Relaxed structures from a DFT study of Bi on Cu's site at the 1/2⟨110⟩ 60° dislocation in Cu (Fm-3m)

They can include metastable forms and reference structures, such as a clean host or a free molecule. Learned potentials proposed many of the starting structures, and made any amorphous part.

The defect in the dipole's cell (BiCu629), relaxed in PBEsol with the first 423 atoms held:
630
Lattice="38.3183 0 -0.6299 1.134 24.7042 0.6525 0 0 7.559" pbc="T T T"
Cu 37.302 9.267 -0.253
Cu 34.447 11.239 -0.177
Cu 25.798 4.902 -0.086
Cu 21.376 4.965 -0.121
Cu 16.905 5.121 -0.135
Cu 22.924 6.986 -0.073
Cu 27.272 6.958 -0.053
Cu 31.613 7.018 -0.056
Cu 18.603 7.118 -0.092
Cu 35.933 7.139 -0.117
Cu 33.022 9.123 -0.106
Cu 36.321 1.027 0.007
Cu 33.232 2.956 -0.027
Cu 37.722 3.107 0.033
Cu 30.205 4.933 -0.049
Cu 34.618 5.036 -0.019
Cu 24.434 9.028 -0.037
Cu 28.729 9.04 -0.048
Cu 20.152 9.137 -0.045
Cu 1.882 7.311 0.271
Cu 36.044 23.65 0.636
Cu 2.519 1.179 0.718
Cu 0.779 5.183 0.729
Cu 37.773 19.651 0.664
Cu 39.147 21.733 0.676
Cu 3.948 3.23 0.837
Cu 36.519 17.538 0.844
Cu 7.054 1.239 0.867
Cu 38.01 13.446 0.908
Cu 16.083 1.089 0.986
Cu 11.574 1.232 0.953
Cu 8.514 3.272 1.002
Cu 5.376 5.264 1.049
Cu 36.582 11.314 0.997
Cu 17.604 3.058 1.067
Cu 13.071 3.241 1.051
Cu 19.151 5.034 1.129
Cu 14.624 5.216 1.125
Cu 9.965 5.306 1.124
Cu 38.073 7.225 1.056
Cu 35.164 9.186 1.094
Cu 34.068 0.947 1.237
Cu 23.59 4.921 1.154
Cu 28.002 4.907 1.194
Cu 32.408 4.977 1.225
Cu 20.756 7.04 1.176
Cu 25.098 6.959 1.198
Cu 29.444 6.98 1.209
Cu 33.777 7.071 1.185
Cu 16.478 7.215 1.163
Cu 8.213 7.37 1.197
Cu 12.332 7.409 1.169
Cu 26.582 9.021 1.222
Cu 22.288 9.067 1.22
Cu 30.876 9.075 1.191
Cu 18.027 9.23 1.212
Cu 13.807 9.441 1.219
Cu 9.595 9.493 1.25
Cu 32.311 11.181 1.15
Cu 35.471 3.026 1.258
Cu 36.843 5.107 1.274
Cu 5.38 9.435 1.33
Cu 19.519 11.247 1.256
Cu 6.79 11.538 1.327
Cu 15.279 11.455 1.26
Cu 11.032 11.574 1.276
Cu 16.753 13.47 1.3
Cu 8.23 13.638 1.325
Cu 12.496 13.624 1.302
Cu 9.696 15.72 1.333
Cu 13.987 15.659 1.337
Cu 6.839 17.767 1.347
Cu 3.883 19.775 1.335
Cu 2.234 23.81 1.326
Cu 4.005 7.338 1.35
Cu 2.533 11.462 1.442
Cu 3.964 13.57 1.393
Cu 1.111 15.571 1.445
Cu 5.401 15.675 1.358
Cu 2.503 17.683 1.365
Cu 15.524 17.684 1.382
Cu 11.186 17.778 1.36
Cu 8.288 19.837 1.367
Cu 12.703 19.811 1.406
Cu 5.296 21.849 1.355
Cu 9.753 21.882 1.421
Cu 6.732 23.905 1.412
Cu 1.119 9.351 1.524
Cu 14.21 21.822 1.469
Cu 15.713 23.815 1.548
Cu 11.227 23.913 1.505
Cu 0.26 1.11 1.93
Cu 36.899 21.653 1.904
Cu 38.3 23.733 1.927
Cu 1.669 3.186 1.986
Cu 38.663 17.619 2.031
Cu 4.785 1.219 2.052
Cu 9.318 1.248 2.18
Cu 13.827 1.177 2.232
Cu 6.231 3.251 2.2
Cu 3.078 5.236 2.17
Cu 38.716 11.397 2.162
Cu 37.29 15.494 2.156
Cu 15.343 3.156 2.32
Cu 10.794 3.279 2.294
Cu 37.302 9.267 2.267
Cu 34.447 11.239 2.343
Cu 35.876 13.363 2.262
Cu 25.798 4.902 2.434
Cu 21.376 4.965 2.399
Cu 16.905 5.121 2.384
Cu 7.662 5.286 2.365
Cu 12.299 5.29 2.387
Cu 22.924 6.986 2.447
Cu 18.603 7.118 2.427
Cu 35.933 7.139 2.403
Cu 14.389 7.326 2.424
Cu 10.282 7.41 2.438
Cu 33.022 9.123 2.414
Cu 36.321 1.027 2.526
Cu 33.232 2.956 2.492
Cu 30.205 4.933 2.47
Cu 34.618 5.036 2.501
Cu 27.272 6.958 2.466
Cu 31.613 7.018 2.463
Cu 6.117 7.343 2.503
Cu 24.434 9.028 2.483
Cu 28.729 9.04 2.472
Cu 20.152 9.137 2.475
Cu 15.915 9.339 2.473
Cu 7.49 9.461 2.54
Cu 11.7 9.499 2.49
Cu 17.398 11.351 2.517
Cu 13.156 11.537 2.525
Cu 37.722 3.107 2.552
Cu 4.665 11.505 2.634
Cu 8.911 11.566 2.556
Cu 6.098 13.609 2.611
Cu 10.362 13.648 2.569
Cu 14.627 13.561 2.56
Cu 16.121 15.583 2.602
Cu 7.548 15.706 2.6
Cu 11.843 15.705 2.593
Cu 4.669 17.732 2.61
Cu 13.359 17.744 2.632
Cu 9.011 17.784 2.611
Cu 1.675 19.72 2.579
Cu 6.086 19.815 2.609
Cu 10.493 19.836 2.647
Cu 3.066 21.799 2.589
Cu 7.524 21.876 2.647
Cu 4.482 23.87 2.623
Cu 3.256 9.406 2.669
Cu 1.828 13.517 2.715
Cu 3.254 15.63 2.651
Cu 14.919 19.76 2.68
Cu 16.449 21.751 2.742
Cu 11.98 21.866 2.709
Cu 8.982 23.918 2.724
Cu 1.882 7.311 2.79
Cu 13.468 23.881 2.791
Cu 2.519 1.179 3.238
Cu 0.779 5.183 3.249
Cu 37.773 19.651 3.183
Cu 39.147 21.733 3.195
Cu 36.044 23.65 3.156
Cu 7.054 1.239 3.387
Cu 3.948 3.23 3.357
Cu 38.01 13.446 3.427
Cu 36.519 17.538 3.364
Cu 16.083 1.089 3.505
Cu 11.574 1.232 3.472
Cu 8.514 3.272 3.521
Cu 36.582 11.314 3.517
Cu 17.604 3.058 3.587
Cu 13.071 3.241 3.571
Cu 19.151 5.034 3.649
Cu 14.624 5.216 3.644
Cu 5.376 5.264 3.569
Cu 9.965 5.306 3.644
Cu 38.073 7.225 3.576
Cu 35.164 9.186 3.614
Cu 23.59 4.921 3.674
Cu 28.002 4.907 3.713
Cu 32.408 4.977 3.744
Cu 20.756 7.04 3.696
Cu 25.098 6.959 3.718
Cu 29.444 6.98 3.729
Cu 33.777 7.071 3.705
Cu 16.478 7.215 3.683
Cu 8.213 7.37 3.717
Cu 12.332 7.409 3.689
Cu 26.582 9.021 3.741
Cu 22.288 9.067 3.739
Cu 30.876 9.075 3.711
Cu 18.027 9.23 3.732
Cu 13.807 9.441 3.739
Cu 32.311 11.181 3.669
Cu 34.068 0.947 3.757
Cu 35.471 3.026 3.777
Cu 36.843 5.107 3.793
Cu 5.38 9.435 3.849
Cu 9.595 9.493 3.769
Cu 19.519 11.247 3.776
Cu 6.79 11.538 3.847
Cu 15.279 11.455 3.779
Cu 11.032 11.574 3.796
Cu 16.753 13.47 3.819
Cu 8.23 13.638 3.844
Cu 12.496 13.624 3.822
Cu 2.234 23.81 3.846
Cu 4.005 7.338 3.87
Cu 3.964 13.57 3.913
Cu 5.401 15.675 3.878
Cu 9.696 15.72 3.853
Cu 13.987 15.659 3.857
Cu 2.503 17.683 3.885
Cu 15.524 17.684 3.902
Cu 6.839 17.767 3.866
Cu 11.186 17.778 3.88
Cu 3.883 19.775 3.854
Cu 8.288 19.837 3.887
Cu 12.703 19.811 3.925
Cu 5.296 21.849 3.875
Cu 9.753 21.882 3.941
Cu 6.732 23.905 3.932
Cu 1.119 9.351 4.043
Cu 2.533 11.462 3.961
Cu 1.111 15.571 3.965
Cu 14.21 21.822 3.989
Cu 11.227 23.913 4.024
Cu 15.713 23.815 4.068
Cu 0.26 1.11 4.449
Cu 36.899 21.653 4.424
Cu 38.3 23.733 4.447
Cu 1.669 3.186 4.505
Cu 38.663 17.619 4.55
Cu 4.785 1.219 4.571
Cu 9.318 1.248 4.7
Cu 6.231 3.251 4.719
Cu 3.078 5.236 4.69
Cu 38.716 11.397 4.681
Cu 37.29 15.494 4.676
Cu 13.827 1.177 4.751
Cu 15.343 3.156 4.84
Cu 10.794 3.279 4.814
Cu 37.302 9.267 4.786
Cu 35.876 13.363 4.781
Cu 21.376 4.965 4.919
Cu 16.905 5.121 4.904
Cu 7.662 5.286 4.885
Cu 12.299 5.29 4.907
Cu 18.603 7.118 4.947
Cu 35.933 7.139 4.922
Cu 14.389 7.326 4.943
Cu 33.022 9.123 4.934
Cu 34.447 11.239 4.862
Cu 36.321 1.027 5.046
Cu 33.232 2.956 5.012
Cu 25.798 4.902 4.953
Cu 30.205 4.933 4.99
Cu 34.618 5.036 5.02
Cu 22.924 6.986 4.966
Cu 27.272 6.958 4.986
Cu 31.613 7.018 4.983
Cu 6.117 7.343 5.022
Cu 10.282 7.41 4.958
Cu 24.434 9.028 5.003
Cu 28.729 9.04 4.992
Cu 20.152 9.137 4.994
Cu 15.915 9.339 4.992
Cu 11.7 9.499 5.01
Cu 17.398 11.351 5.037
Cu 13.156 11.537 5.045
Cu 37.722 3.107 5.072
Cu 7.49 9.461 5.06
Cu 8.911 11.566 5.076
Cu 6.098 13.609 5.131
Cu 10.362 13.648 5.089
Cu 14.627 13.561 5.08
Cu 16.121 15.583 5.122
Cu 7.548 15.706 5.12
Cu 11.843 15.705 5.113
Cu 4.669 17.732 5.129
Cu 9.011 17.784 5.13
Cu 1.675 19.72 5.099
Cu 6.086 19.815 5.129
Cu 3.066 21.799 5.109
Cu 4.482 23.87 5.142
Cu 3.256 9.406 5.188
Cu 4.665 11.505 5.153
Cu 1.828 13.517 5.234
Cu 3.254 15.63 5.17
Cu 13.359 17.744 5.151
Cu 10.493 19.836 5.167
Cu 14.919 19.76 5.199
Cu 7.524 21.876 5.167
Cu 11.98 21.866 5.229
Cu 8.982 23.918 5.244
Cu 1.882 7.311 5.31
Cu 16.449 21.751 5.262
Cu 13.468 23.881 5.311
Cu 37.773 19.651 5.703
Cu 39.147 21.733 5.715
Cu 36.044 23.65 5.675
Cu 2.519 1.179 5.758
Cu 0.779 5.183 5.768
Cu 7.054 1.239 5.907
Cu 3.948 3.23 5.877
Cu 38.01 13.446 5.947
Cu 36.519 17.538 5.883
Cu 16.083 1.089 6.025
Cu 11.574 1.232 5.992
Cu 8.514 3.272 6.041
Cu 36.582 11.314 6.036
Cu 17.604 3.058 6.107
Cu 13.071 3.241 6.09
Cu 5.376 5.264 6.088
Cu 38.073 7.225 6.096
Cu 35.164 9.186 6.133
Cu 23.59 4.921 6.194
Cu 28.002 4.907 6.233
Cu 19.151 5.034 6.168
Cu 14.624 5.216 6.164
Cu 9.965 5.306 6.164
Cu 20.756 7.04 6.215
Cu 25.098 6.959 6.237
Cu 29.444 6.98 6.249
Cu 33.777 7.071 6.224
Cu 16.478 7.215 6.202
Cu 8.213 7.37 6.236
Cu 12.332 7.409 6.209
Cu 30.876 9.075 6.231
Cu 32.311 11.181 6.189
Cu 34.068 0.947 6.277
Cu 35.471 3.026 6.297
Cu 32.408 4.977 6.264
Cu 36.843 5.107 6.313
Cu 26.582 9.021 6.261
Cu 22.288 9.067 6.259
Cu 18.027 9.23 6.251
Cu 13.807 9.441 6.258
Cu 9.595 9.493 6.289
Cu 19.519 11.247 6.296
Cu 15.279 11.455 6.299
Cu 11.032 11.574 6.316
Cu 16.753 13.47 6.339
Cu 12.496 13.624 6.342
Cu 4.005 7.338 6.389
Cu 5.38 9.435 6.369
Cu 6.79 11.538 6.367
Cu 3.964 13.57 6.433
Cu 8.23 13.638 6.364
Cu 5.401 15.675 6.397
Cu 9.696 15.72 6.373
Cu 13.987 15.659 6.377
Cu 2.503 17.683 6.404
Cu 15.524 17.684 6.422
Cu 6.839 17.767 6.386
Cu 11.186 17.778 6.4
Cu 3.883 19.775 6.374
Cu 8.288 19.837 6.406
Cu 12.703 19.811 6.445
Cu 5.296 21.849 6.395
Cu 2.234 23.81 6.365
Cu 2.533 11.462 6.481
Cu 1.111 15.571 6.484
Cu 14.21 21.822 6.509
Cu 9.753 21.882 6.461
Cu 6.732 23.905 6.452
Cu 11.227 23.913 6.544
Cu 1.119 9.351 6.563
Cu 15.713 23.815 6.588
Cu 36.899 21.653 6.944
Cu 0.26 1.11 6.969
Cu 1.669 3.186 7.025
Cu 38.3 23.733 6.966
Cu 4.785 1.219 7.091
Cu 38.663 17.619 7.07
Cu 9.318 1.248 7.22
Cu 6.231 3.251 7.239
Cu 3.078 5.236 7.209
Cu 38.716 11.397 7.201
Cu 37.29 15.494 7.196
Cu 13.827 1.177 7.271
Cu 10.794 3.279 7.334
Cu 35.876 13.363 7.301
Cu 15.343 3.156 7.359
Cu 7.662 5.286 7.405
Cu 12.299 5.29 7.426
Cu 6.117 7.343 7.542
Cu 14.389 7.326 7.463
Cu 10.282 7.41 7.478
Cu 15.915 9.339 7.512
Cu 11.7 9.499 7.53
Cu 7.49 9.461 7.58
Cu 17.398 11.351 7.556
Cu 13.156 11.537 7.565
Cu 8.911 11.566 7.595
Cu 10.362 13.648 7.61
Cu 14.627 13.561 7.599
Cu 16.121 15.583 7.641
Cu 7.548 15.706 7.64
Cu 11.843 15.705 7.633
Cu 4.669 17.732 7.649
Cu 1.675 19.72 7.619
Cu 6.086 19.815 7.648
Cu 3.066 21.799 7.628
Cu 3.256 9.406 7.708
Cu 4.665 11.505 7.673
Cu 6.098 13.609 7.651
Cu 3.254 15.63 7.69
Cu 13.359 17.744 7.671
Cu 9.011 17.784 7.651
Cu 10.493 19.836 7.686
Cu 14.919 19.76 7.72
Cu 7.524 21.876 7.688
Cu 11.98 21.866 7.75
Cu 4.482 23.87 7.662
Cu 1.828 13.517 7.754
Cu 16.449 21.751 7.781
Cu 8.982 23.918 7.763
Cu 13.468 23.881 7.83
Cu 18.331 1.003 -0.263
Cu 22.82 0.871 -0.229
Cu 19.847 2.979 -0.185
Cu 27.318 0.827 -0.147
Cu 31.823 0.89 -0.053
Cu 24.317 2.873 -0.141
Cu 28.773 2.872 -0.081
Cu 30.18 11.133 -0.065
Cu 31.615 13.238 -0.095
Cu 25.911 11.071 -0.016
Cu 21.642 11.161 -0.004
Cu 27.372 13.129 -0.007
Cu 23.109 13.181 0.03
Cu 28.798 15.253 0.005
Cu 30.192 17.382 0.014
Cu 24.569 15.185 0.06
Cu 20.362 15.39 0.083
Cu 26.022 17.145 0.133
Cu 21.9 17.415 0.131
Cu 23.754 19.443 0.206
Cu 28.786 19.462 0.24
Cu 20.911 21.587 0.244
Cu 25.404 21.54 0.339
Cu 22.446 23.574 0.33
Cu 33.264 19.517 0.45
Cu 30.124 21.516 0.409
Cu 26.977 23.496 0.401
Cu 31.539 23.543 0.538
Cu 34.646 21.577 0.596
Cu 20.575 0.928 1.008
Cu 35.161 15.406 0.998
Cu 25.069 0.824 1.071
Cu 22.083 2.919 1.09
Cu 26.545 2.856 1.147
Cu 33.745 13.289 1.091
Cu 32.289 17.397 1.149
Cu 29.563 0.838 1.162
Cu 30.998 2.901 1.209
Cu 28.05 11.086 1.226
Cu 29.492 13.194 1.218
Cu 30.91 15.301 1.202
Cu 23.773 11.1 1.254
Cu 25.241 13.13 1.277
Cu 20.991 13.27 1.296
Cu 26.703 15.164 1.306
Cu 22.467 15.29 1.335
Cu 18.248 15.487 1.345
Cu 28.089 17.36 1.334
Cu 23.965 17.314 1.382
Cu 19.801 17.507 1.392
Cu 21.567 19.522 1.449
Cu 17.123 19.683 1.43
Cu 26.271 19.402 1.516
Cu 23.156 21.515 1.523
Cu 18.672 21.67 1.494
Cu 30.98 19.482 1.555
Cu 27.769 21.452 1.59
Cu 24.691 23.536 1.623
Cu 20.197 23.65 1.574
Cu 29.239 23.493 1.721
Cu 32.374 21.522 1.768
Cu 35.539 19.577 1.859
Cu 33.787 23.58 1.858
Cu 34.403 17.444 2.232
Cu 22.814 0.88 2.287
Cu 18.331 1.002 2.257
Cu 19.848 2.979 2.336
Cu 27.311 0.811 2.372
Cu 24.317 2.874 2.376
Cu 28.769 2.864 2.438
Cu 31.616 13.238 2.424
Cu 33.033 15.338 2.371
Cu 31.812 0.881 2.465
Cu 25.912 11.073 2.504
Cu 30.18 11.133 2.455
Cu 21.643 11.164 2.516
Cu 27.376 13.132 2.513
Cu 23.113 13.189 2.549
Cu 28.802 15.267 2.518
Cu 30.179 17.394 2.533
Cu 18.874 13.368 2.559
Cu 24.578 15.209 2.578
Cu 20.361 15.388 2.602
Cu 26.023 17.241 2.617
Cu 21.899 17.411 2.649
Cu 17.674 17.597 2.65
Cu 28.656 19.446 2.725
Cu 23.908 19.453 2.693
Cu 19.337 19.603 2.696
Cu 25.452 21.465 2.796
Cu 20.906 21.591 2.762
Cu 22.437 23.58 2.847
Cu 17.954 23.734 2.824
Cu 30.071 21.478 2.923
Cu 26.962 23.477 2.924
Cu 33.271 19.514 2.967
Cu 34.649 21.576 3.113
Cu 31.51 23.521 3.056
Cu 20.576 0.926 3.531
Cu 35.161 15.406 3.519
Cu 25.068 0.831 3.588
Cu 22.083 2.918 3.611
Cu 33.745 13.289 3.611
Cu 29.559 0.834 3.682
Cu 26.544 2.857 3.664
Cu 30.997 2.9 3.727
Cu 28.05 11.087 3.745
Cu 29.492 13.194 3.736
Cu 30.91 15.299 3.717
Cu 32.291 17.391 3.662
Cu 23.773 11.101 3.772
Cu 25.241 13.135 3.794
Cu 20.991 13.27 3.815
Cu 26.702 15.173 3.805
Cu 22.467 15.291 3.853
Cu 18.248 15.487 3.865
Cu 23.965 17.318 3.894
Cu 28.091 17.356 3.852
Cu 19.802 17.508 3.912
Cu 26.277 19.379 3.863
Cu 21.571 19.523 3.944
Cu 17.123 19.683 3.95
Cu 23.156 21.522 4.02
Cu 18.673 21.67 4.014
Cu 31 19.477 4.056
Cu 27.768 21.444 4.106
Cu 20.198 23.649 4.096
Cu 24.683 23.556 4.115
Cu 29.232 23.488 4.243
Cu 32.388 21.522 4.281
Cu 35.539 19.577 4.379
Cu 33.792 23.582 4.374
Cu 22.819 0.874 4.811
Cu 18.331 1.002 4.777
Cu 34.402 17.445 4.752
Cu 27.312 0.826 4.89
Cu 24.317 2.875 4.896
Cu 19.848 2.978 4.855
Cu 31.615 13.238 4.944
Cu 33.03 15.338 4.892
Cu 31.824 0.891 4.984
Cu 28.771 2.87 4.957
Cu 25.911 11.073 5.022
Cu 30.18 11.132 4.975
Cu 21.641 11.161 5.035
Cu 27.372 13.132 5.031
Cu 28.799 15.254 5.03
Cu 30.197 17.374 5.044
Cu 23.109 13.182 5.068
Cu 18.874 13.368 5.079
Cu 24.569 15.192 5.098
Cu 20.362 15.39 5.121
Cu 26.025 17.161 5.097
Cu 21.9 17.416 5.168
Cu 17.673 17.596 5.169
Cu 23.758 19.443 5.188
Cu 28.8 19.446 5.219
Cu 19.34 19.602 5.215
Cu 20.912 21.588 5.28
Cu 25.383 21.565 5.252
Cu 17.955 23.734 5.344
Cu 30.134 21.507 5.433
Cu 26.969 23.497 5.44
Cu 22.446 23.575 5.369
Cu 33.271 19.517 5.489
Cu 34.651 21.577 5.634
Cu 31.543 23.542 5.573
Cu 20.578 0.924 6.05
Cu 35.16 15.407 6.039
Cu 25.07 0.834 6.109
Cu 22.084 2.916 6.131
Cu 33.745 13.29 6.131
Cu 29.583 0.86 6.202
Cu 26.545 2.861 6.185
Cu 31.004 2.908 6.247
Cu 30.906 15.297 6.241
Cu 32.293 17.393 6.186
Cu 23.772 11.098 6.292
Cu 28.05 11.086 6.265
Cu 25.24 13.126 6.315
Cu 29.49 13.193 6.256
Cu 20.989 13.267 6.335
Cu 26.698 15.161 6.334
Cu 22.462 15.282 6.374
Cu 18.248 15.486 6.384
Cu 23.959 17.291 6.417
Cu 28.125 17.29 6.362
Cu 19.8 17.506 6.432
Bi 26.302 19.442 6.471
Cu 21.557 19.522 6.477
Cu 17.123 19.684 6.469
Cu 18.676 21.67 6.533
Cu 31.001 19.482 6.588
Cu 23.158 21.517 6.553
Cu 27.928 21.562 6.637
Cu 20.201 23.647 6.614
Cu 24.697 23.54 6.653
Cu 32.391 21.529 6.804
Cu 29.295 23.548 6.761
Cu 35.537 19.578 6.9
Cu 33.796 23.585 6.896
Cu 34.402 17.447 7.273
Cu 33.03 15.34 7.412
Cu 18.874 13.368 7.599
Cu 17.673 17.597 7.689
Cu 19.338 19.601 7.736
Cu 17.955 23.734 7.862
